scalar-relativistic LDA gives a pair of neutral N and Ag atoms in vacuum (lowest electronic state found, head-on collision, by centre-of-mass energy) (remark: not checked against measurements) a turning-point distance for a collision energy of 1000 eV of 0.4347 Å and a turning-point distance for a collision energy of 3000 eV of 0.281 Å.
scalar-relativistic MP2 gives a pair of neutral B and Zn atoms in vacuum (lowest electronic state found, head-on collision, by centre-of-mass energy) (remark: not checked against measurements) a turning-point distance for a collision energy of 1 eV of 1.710 Å, a turning-point distance for a collision energy of 3 eV of 1.477 Å, a turning-point distance for a collision energy of 10 eV of 1.218 Å, a turning-point distance for a collision energy of 30 eV of 0.962 Å, a turning-point distance for a collision energy of 100 eV of 0.705 Å and a turning-point distance for a collision energy of 300 eV of 0.517 Å.
scalar-relativistic ωB97M-V gives a single gas-phase pair of neutral La atoms (lowest electronic state found, head-on collision, by centre-of-mass energy) (remark: not checked against measurements) a turning-point distance for a collision energy of 1000 eV of 0.747 Å and a turning-point distance for a collision energy of 3000 eV of 0.538 Å.
scalar-relativistic PBE0 predicts that a pair of neutral Nb and Pd atoms in vacuum (lowest electronic state found, head-on collision, by centre-of-mass energy) (remark: not checked against measurements) has a turning-point distance for a collision energy of 1 eV of 1.814 Å, a turning-point distance for a collision energy of 3 eV of 1.726 Å, a turning-point distance for a collision energy of 10 eV of 1.565 Å, a turning-point distance for a collision energy of 30 eV of 1.372 Å, a turning-point distance for a collision energy of 100 eV of 1.132 Å and a turning-point distance for a collision energy of 300 eV of 0.911 Å.
scalar-relativistic CCSD(T) gives a pair of neutral Ti and Ag atoms in vacuum (lowest electronic state found, head-on collision, by centre-of-mass energy) (remark: not checked against measurements) a turning-point distance for a collision energy of 1000 eV of 0.599 Å and a turning-point distance for a collision energy of 3000 eV of 0.4127 Å.
scalar-relativistic LDA gives a pair of neutral Mn and Cd atoms in vacuum (lowest electronic state found, head-on collision, by centre-of-mass energy) (remark: not checked against measurements) a turning-point distance for a collision energy of 1000 eV of 0.606 Å and a turning-point distance for a collision energy of 3000 eV of 0.4281 Å.
scalar-relativistic PBE0 predicts that a single gas-phase pair of neutral Sc atoms (lowest electronic state found, head-on collision, by centre-of-mass energy) (remark: not checked against measurements) has a turning-point distance for a collision energy of 1000 eV of 0.4826 Å and a turning-point distance for a collision energy of 3000 eV of 0.3208 Å.
scalar-relativistic MP2 predicts that a pair of neutral Ga and Ge atoms in vacuum (lowest electronic state found, head-on collision, by centre-of-mass energy) (remark: not checked against measurements) has a turning-point distance for a collision energy of 1 eV of 1.793 Å, a turning-point distance for a collision energy of 3 eV of 1.684 Å, a turning-point distance for a collision energy of 10 eV of 1.486 Å, a turning-point distance for a collision energy of 30 eV of 1.258 Å, a turning-point distance for a collision energy of 100 eV of 1.004 Å and a turning-point distance for a collision energy of 300 eV of 0.798 Å.
scalar-relativistic MP2 gives a pair of neutral Y and W atoms in vacuum (lowest electronic state found, head-on collision, by centre-of-mass energy) (remark: not checked against measurements) a turning-point distance for a collision energy of 300 eV of 0.937 Å and a turning-point distance for a collision energy of 1000 eV of 0.698 Å.
scalar-relativistic CCSD(T) gives a pair of neutral N and Xe atoms in vacuum (lowest electronic state found, head-on collision, by centre-of-mass energy) (remark: not checked against measurements) a turning-point distance for a collision energy of 1 eV of 2.375 Å, a turning-point distance for a collision energy of 3 eV of 1.804 Å, a turning-point distance for a collision energy of 10 eV of 1.439 Å, a turning-point distance for a collision energy of 30 eV of 1.197 Å, a turning-point distance for a collision energy of 100 eV of 0.936 Å and a turning-point distance for a collision energy of 300 eV of 0.683 Å.
scalar-relativistic r2SCAN gives a pair of neutral Ca and Pb atoms in vacuum (lowest electronic state found, head-on collision, by centre-of-mass energy) (remark: not checked against measurements; lacks spin-orbit coupling, which matters here) a turning-point distance for a collision energy of 1 eV of 2.257 Å, a turning-point distance for a collision energy of 3 eV of 2.087 Å, a turning-point distance for a collision energy of 10 eV of 1.790 Å, a turning-point distance for a collision energy of 30 eV of 1.494 Å and a turning-point distance for a collision energy of 100 eV of 1.169 Å.
scalar-relativistic CCSD(T) predicts that a pair of neutral Zr and Mo atoms in vacuum (lowest electronic state found, head-on collision, by centre-of-mass energy) (remark: not checked against measurements; less sure, as one determinant describes the pair poorly) has a turning-point distance for a collision energy of 1 eV of 1.690 Å and a turning-point distance for a collision energy of 3 eV of 1.629 Å.
scalar-relativistic CCSD(T) gives a pair of neutral Nb and Tl atoms in vacuum (lowest electronic state found, head-on collision, by centre-of-mass energy) (remark: not checked against measurements; lacks spin-orbit coupling, which matters here) a turning-point distance for a collision energy of 1 eV of 2.174 Å, a turning-point distance for a collision energy of 3 eV of 2.053 Å, a turning-point distance for a collision energy of 10 eV of 1.823 Å, a turning-point distance for a collision energy of 30 eV of 1.555 Å and a turning-point distance for a collision energy of 100 eV of 1.248 Å.
scalar-relativistic Hartree-Fock predicts that a pair of neutral Nb and Re atoms in vacuum (lowest electronic state found, head-on collision, by centre-of-mass energy) (remark: not checked against measurements; lacks spin-orbit coupling, which matters here) has a turning-point distance for a collision energy of 3 eV of 1.890 Å, a turning-point distance for a collision energy of 10 eV of 1.618 Å, a turning-point distance for a collision energy of 30 eV of 1.397 Å and a turning-point distance for a collision energy of 100 eV of 1.161 Å.
scalar-relativistic r2SCAN predicts that a pair of neutral Xe and Bi atoms in vacuum (lowest electronic state found, head-on collision, by centre-of-mass energy) (remark: not checked against measurements) has a turning-point distance for a collision energy of 300 eV of 1.070 Å, a turning-point distance for a collision energy of 1000 eV of 0.798 Å and a turning-point distance for a collision energy of 3000 eV of 0.583 Å.
scalar-relativistic MP2 predicts that a pair of neutral Br and Ba atoms in vacuum (lowest electronic state found, head-on collision, by centre-of-mass energy) (remark: not checked against measurements) has a turning-point distance for a collision energy of 3000 eV of 0.4858 Å.
scalar-relativistic MP2 predicts that an isolated pair of neutral Y and La atoms (lowest electronic state found, head-on collision, by centre-of-mass energy) (remark: not checked against measurements) has a turning-point distance for a collision energy of 1000 eV of 0.706 Å and a turning-point distance for a collision energy of 3000 eV of 0.504 Å.
scalar-relativistic CCSD(T) predicts that a pair of neutral Al and Te atoms in vacuum (lowest electronic state found, head-on collision, by centre-of-mass energy) (remark: not checked against measurements; less sure, as one determinant describes the pair poorly) has a turning-point distance for a collision energy of 1000 eV of 0.545 Å.
scalar-relativistic LDA gives a pair of neutral Mn and Ge atoms in vacuum (lowest electronic state found, head-on collision, by centre-of-mass energy) (remark: not checked against measurements) a turning-point distance for a collision energy of 1 eV of 1.670 Å, a turning-point distance for a collision energy of 3 eV of 1.596 Å, a turning-point distance for a collision energy of 10 eV of 1.441 Å, a turning-point distance for a collision energy of 30 eV of 1.240 Å, a turning-point distance for a collision energy of 100 eV of 0.989 Å and a turning-point distance for a collision energy of 300 eV of 0.764 Å.
scalar-relativistic Hartree-Fock gives a pair of neutral Ge and Y atoms in vacuum (lowest electronic state found, head-on collision, by centre-of-mass energy) (remark: not checked against measurements) a turning-point distance for a collision energy of 1 eV of 2.143 Å, a turning-point distance for a collision energy of 3 eV of 1.979 Å, a turning-point distance for a collision energy of 10 eV of 1.691 Å, a turning-point distance for a collision energy of 30 eV of 1.411 Å, a turning-point distance for a collision energy of 100 eV of 1.107 Å and a turning-point distance for a collision energy of 300 eV of 0.843 Å.
scalar-relativistic MP2 gives a pair of neutral As and Tc atoms in vacuum (lowest electronic state found, head-on collision, by centre-of-mass energy) (remark: not checked against measurements) a turning-point distance for a collision energy of 3000 eV of 0.4501 Å.
scalar-relativistic CCSD(T) gives an isolated pair of neutral Na and Ge atoms (lowest electronic state found, head-on collision, by centre-of-mass energy) (remark: not checked against measurements) a turning-point distance for a collision energy of 1000 eV of 0.4435 Å and a turning-point distance for a collision energy of 3000 eV of 0.2922 Å.
scalar-relativistic Hartree-Fock gives a pair of neutral O and Y atoms in vacuum (lowest electronic state found, head-on collision, by centre-of-mass energy) (remark: not checked against measurements) a turning-point distance for a collision energy of 1 eV of 1.391 Å, a turning-point distance for a collision energy of 3 eV of 1.339 Å, a turning-point distance for a collision energy of 10 eV of 1.220 Å, a turning-point distance for a collision energy of 30 eV of 1.053 Å, a turning-point distance for a collision energy of 100 eV of 0.845 Å and a turning-point distance for a collision energy of 300 eV of 0.646 Å.
scalar-relativistic PBE0 gives an isolated pair of neutral Tl and Bi atoms (lowest electronic state found, head-on collision, by centre-of-mass energy) (remark: not checked against measurements; lacks spin-orbit coupling, which matters here) a turning-point distance for a collision energy of 1 eV of 2.252 Å, a turning-point distance for a collision energy of 3 eV of 2.106 Å, a turning-point distance for a collision energy of 10 eV of 1.867 Å, a turning-point distance for a collision energy of 30 eV of 1.619 Å and a turning-point distance for a collision energy of 100 eV of 1.338 Å.